With PET-OMat-S (machine-learned potential), we obtain for Rb3AuBr2 in I4/mmm a Hill-averaged shear modulus GH of 5.50 GPa, a VRH Young's modulus of 13.99 GPa, a stiffness matrix element C11 of 17.32 GPa, a stiffness matrix element C12 of 10.09 GPa, a stiffness matrix element C13 of 3.35 GPa and a stiffness matrix element C33 of 23.66 GPa.
With GGA-PBEsol, we obtain for MgRhNi2C in P4/mmm a volume per atom of 11.5 Å^3/atom.
With MACE-MPA-0 (machine-learned potential), we obtain for ZnGa₄P₄S in R3m, rhombohedral (+1.5% (112̄0) biaxial strain, out-of-plane dimension fixed) a strain energy per atom of 5.128 meV per atom and an average in-plane stress (σxx + σyy)/2 (tensile > 0) of 2.554 GPa.
Calculations on In₂Te₅ (indium telluride) in I4/m, tetragonal with MGGAC yield an electron effective mass of 0.36 m_e.